compound; space group; system; theory; remark; result
M-phase (P21/c) HfO2 (010) film with 6 layers of metal ions and vacuum on both sides; -; in-plane lattice relaxed, with areas as cut, bare; r²SCAN+rVV10; not checked against measurements; "magnitude of the cation off-centring relative to the anions, parallel to the surface, at the centre of the film 0.050 Å; magnitude of the cation off-centring relative to the anions, perpendicular to the surface, at the centre of the film 0.000 Å"
CuAl2; I4/mcm; V on Cu's site; PBEsol + defect scattering theory; "not checked against measurements; it's magnetic in only some functionals"; direction-averaged residual resistivity per atomic percent in the dilute limit 17.8 μΩ cm per at.%
dissociative attachment process e + RuH2(CO)4 → H + RuH(CO)4⁻ in the gas phase; -; -; B2GP-PLYP-D3(BJ)//ωB97X-D3(BJ); not checked against measurements; 0 K thermochemical threshold energy 0.14 eV
amorphous Si3N4 with 4.3 NH2 and 4.3 NH per nm²; -; "reaction [C2H3O2]* + MoF6 → F* + [C2H3O2]MoF5 at a full inhibitor layer of acetic acid (bound by AcOH + NH2* → C2H3O2* + NH3; 4.3 per nm²), 1.16 nm² cell"; HSE06-D3(BJ)//r²SCAN+rVV10; "not checked against measurements; its edge-sharing tetrahedra may be unusually reactive; one patch of a glass that a learned potential made; the slab has a lower form"; "ΔE_rxn (separated reactants → adsorbed products) -0.64 eV; overall reaction energy, separated reactants to separated products -0.08 eV"
single Ir adatom at an A-type step on Ir(111) with 50% In in the edge row, at every other site; -; -; transition-state theory on PBEsol with r²SCAN+rVV10's prefactor; "the same calculation in r2SCAN+rVV10 missed its lab check on barriers; the adatom is metastable, as it's lower once it enters or rearranges the surface; the added element's arrangement is assumed; the prefactor is assumed, and may be tenfold off"; "Γex per path for step descent at 25 °C 5.1e+09 s⁻¹; Γex per path for step descent at 100 °C 1.8e+10 s⁻¹; Γex per path for step descent at 250 °C 7.3e+10 s⁻¹"
initially bare Pt(111), after adsorbing 3.7 Br per nm²; -; removal of one surface atom as PtBr2(g), 0.80 nm² cell; rev-vdW-DF2//r²SCAN+rVV10; "not checked against measurements; an upper bound; r2SCAN+rVV10's magnetism here may be an artefact"; energy of removal at the most favourable site found, using surface ligands where any are needed 5.29 eV
aqueous Zr-O scission with H2O2 as the etching species (no O-O cleavage, Zr(OH)3-OZr(OH)3 cluster for ZrO2); -; 3 further explicit waters, etchant at 1 mol/L, a path on which the metal first binds the new group; LC-ωPBE-D3(BJ)/SMD//B3LYP-D4; "this method missed its lab check; includes the metal's uptake of water; the metal may hold too few waters; forms with a further bridge, which can be much lower, were left out"; "relative Gibbs energy of IM3 (bond unbroken, new non-aqua ligand on the metal center, separated reactants = 0, 25 °C) -93.1 kJ/mol; fourth transition-state free energy with respect to infinitely separated reactants (zirconium–oxygen bond cleavage, 25 °C) -32.0 kJ/mol; ΔG of the product complex vs. separated reactants (25 °C) -67.0 kJ/mol"
molybdenum disilicide; I4/mmm, No. 139; dissolved Zn, rich limits set by the pure elements or spontaneous vacancies, ignoring other compounds; r²SCAN; "not checked against measurements; may not be converged with the cell's size; this route is in doubt"; "equilibrium activation energy for diffusion by the interstitial mechanism, relative to its most stable site (Mo-rich limit) 6.85 eV; equilibrium activation energy for diffusion by the interstitial mechanism, relative to its most stable site (Si-rich limit) 6.15 eV"
TiN(100) (clean surface); -; "reaction [C2H3O2]* + Mo(MeCp)(CO)2(NO) → [C2H3O2]Mo(MeCp)(CO)(NO)* + CO (Mo(MeCp)(CO)2(NO) = dicarbonyl(methylcyclopentadienyl)(nitrosyl)molybdenum) at a full inhibitor layer of acetic acid (bound by AcOH → C2H3O2* + ½ H2; 5.6 per nm²), 1.78 nm² cell, gas at 10 Pa"; transition-state theory on optB88-vdW//r²SCAN+rVV10; "not checked against measurements; a higher saddle may lie on the way; an unconfirmed saddle; other bonds change too; with estimated vibrations"; "Arrhenius activation energy of the surface reaction starting from the adsorbed state at 250 °C 2.15 eV; log10 of the rate constant from the adsorbed state in s⁻¹ at 250 °C -10.3; log10(k_rev/s⁻¹) at 250 °C 9.7; log10 of the reactive sticking coefficient at 250 °C -23.4"
A-lanthanum oxide; -; Ni_i defect; HSE; "a lower state may be missing; this method missed its lab check on levels"; "0–0 transition energy for electron capture starting from charge state +2 2.71 eV; relaxation energy for electron capture in charge state +2 1.31 eV; average vibrational quantum for electron capture by a centre of charge +2 50 meV; classical CC-diagram barrier to nonradiative electron trapping by a defect of charge +2 0.37 eV; emission peak energy for radiative electron capture in charge state +2 1.40 eV; emission linewidth at 300 K for electron capture by the +2 charge state 0.70 eV"
the aqueous cleavage of the Si-F bond of Si(SiH3)3-F (a cluster model of silicon after a halogen's etch) by OH⁻; -; 2 further explicit waters, etchant at 1 mol/L, associative path; ωB97M-V/SMD//B3LYP-D4; "this method missed its lab check; rough, as its top isn't a saddle"; "largest free energy barrier at 25 °C measured from the reactants or any preceding minimum 33.4 kJ/mol; log10 of the reaction rate per bond in 1/s from the Eyring equation at 25 °C with 1 M etchant 6.9"
reaction Rh(acac)(CO)2* → Rh(CO)2* + acac* on Rh(111) precovered with 10.2 Si per nm²; -; 1.57 nm² cell, acac: acetylacetonate; rev-vdW-DF2; this method missed its lab check on clean surfaces' barriers; "transition-state energy relative to the adsorbed reactant 0.27 eV; TS energy vs. gas-phase reactant -2.72 eV"
polar orthorhombic HfO2 (space group Pca2_1) with 6.25% of the cations replaced by La and 3.12% by Mo; -; stress-free, one quasi-random Hf29La2MoO64 cell, uniform polarization reversal with the polar and spacer layers swapping roles; GGA-PBEsol; "the same calculation in r2SCAN+rVV10 missed its lab check; another path to the same state is lower; real films switch at far lower fields"; "ideal coercive field from the steepest point of the switching energy profile, forward 11.6 MV/cm; backward intrinsic coercive field (maximum-slope estimate from the switching path) 11.7 MV/cm"
GeO2; P42/mnm; slip by [100] on (001), between atomic planes 1.44 Å apart; PBEsol on r²SCAN geometries; "not checked against measurements; the crystal came apart on this path, so it's no barrier to slip"; γ_usf, relaxed parallel as well as perpendicular to the slip plane 4541 mJ/m²
e + HfF(OH)3 → OH + HfF(OH)2+ + 2e (dissociative ionization, gas phase); -; -; r²SCAN-D4//ωB97X-D3(BJ); not checked against measurements; 0 K thermochemical threshold energy 12.49 eV
surface dissociation step CHC* + * → C2* + H* on Co/Si-terminated CoSi(100); -; -; optB88-vdW//rev-vdW-DF2; not checked against measurements; reaction energy with each species adsorbed separately 0.58 eV
added Mo atom in a-WSi2; -; relaxed from the largest voids, mean over sites; PBEsol on r²SCAN geometries; "the same calculation in r2SCAN missed its lab check; a learned potential made the glass; single hops understate the barrier to diffusion"; "minimum migration energy for one hop 1.23 eV; solution energy at the saddle point of the lowest-barrier hop, relative to bulk Mo 0.76 eV"
amorphous In-Ga-Zn oxide (In:Ga:Zn = 1:3:6); -; "O atom (neighbours Ga at 1.86 Å (which has 3 O), Ga at 1.90 Å (4 O), Zn at 2.15 Å (5 O), Zn at 2.22 Å (4 O); 2.67 Å from the defect) at an O vacancy (charge +1; the missing O was bonded to 1 In, 1 Ga and 2 Zn; nearest metals Ga at 1.9 Å, Zn at 2.0 Å, Zn at 2.3 Å, In at 2.8 Å and Ga at 3.5 Å)"; r²SCAN; "not checked against measurements; a learned potential made the glass; this form is never the stable one in HSE06"; "¹⁷O a_iso -68.6 MHz; ¹⁷O hyperfine tensor eigenvalue closest to zero -54.3 MHz; intermediate-magnitude ¹⁷O A-tensor principal component -54.6 MHz; principal value of A(¹⁷O) with the largest magnitude -97.0 MHz"
α-quartz silica; -; Ir_i defect, net spin 0 μB at charge -1 and 1 μB at charge -2, in a metastable form at charge -1; DD-r²SCAN + one-dimensional multiphonon theory with HSE06 coupling; "the repulsion is overstated; such values missed their lab check badly, and real capture can be far faster"; direct multiphonon electron capture cross-section at 300 K, charge state -1 7e-21 cm²
polar orthorhombic (Pca21) ZrO2 with Ba on 3.12% of the cation sites and compensating vacancies on 1.56% of the O sites; -; (111) film at 0% biaxial strain, one quasi-random Zr31BaO63 cell, uniform polarization reversal with oxygen crossing the cation planes, through Pbcm; DFT-LDA; not checked against measurements; "energy barrier for polarization reversal 128.8 meV per formula unit; reaction energy of polarization switching, E_final − E_initial, without dopant rearrangement -0.1 meV per formula unit; spontaneous polarization Ps (half the switched charge along c) 63.2 μC/cm²"
amorphous In-Ga-Zn-O (In:Ga:Zn = 1:1:4); -; "In atom (bonded to 6 O; 3.33 Å from the defect) at an O vacancy holding one H (charge -1; as H on metal; the missing O was bonded to 1 In, 1 Ga and 1 Zn; nearest metals Ga at 2.0 Å, In at 2.1 Å, Zn at 2.4 Å, In at 3.2 Å and Zn at 3.5 Å)"; HSE06 on r²SCAN geometries; "such values missed their lab check, which had only other elements; a learned potential made the glass; it may ionize in a larger cell; metals trap two of the electrons, and in HSE06 such forms are almost never as stable as charge +1"; ¹¹⁵In C_Q -251 MHz
cubic indium phosphide; F-43m, No. 216; Ta_i defect; DD-RSH-CAM; "a lower state may be missing; a charge may not be stable; unreliable, as a larger cell changes the relaxation energy greatly; this method missed its lab check on levels"; "relaxation energy for electron capture in charge state +3 0.19 eV; average vibrational quantum for electron capture by a centre of charge +3 27 meV"
M-phase (P21/c) Hf0.5Zr0.5O2 (011) film with 8 layers of metal ions and vacuum on both sides; -; Hf and Zr in alternate planes, with 3 × (O replaced by 2 F) on each face per 38 Å² cell; one-shot HSE06 on r²SCAN+rVV10 orbitals and geometries; "not checked against measurements; the k-mesh can miss a band edge"; "E_vac − E_CBM(bulk) at the surface with the higher vacuum level 4.96 eV; E_vac − E_CBM(bulk) at the face with the lower vacuum level 4.90 eV"
tetragonal Hf0.5Zr0.5O2:Al,Ta (P42/nmc, 12.5% Al and 12.5% Ta relative to all cations); -; stress-free, one quasi-random Hf12Zr12Al4Ta4O64 cell; GGA-PBEsol; "not checked against measurements; the tetragonal cell is distorted, and is tetragonal only on average"; "pseudocubic lattice parameter, shortest axis 5.012 Å; intermediate pseudocubic lattice constant 5.045 Å; longest edge of the pseudocubic cell 5.218 Å"